SnSiO4 (I-4, tetragonal); PBE; formation energy: -1.91 eV/atom